First-principles data

DFT (PBE) gives V2FeB4 (Immm) (no spin) a formation energy of -0.50 eV per atom.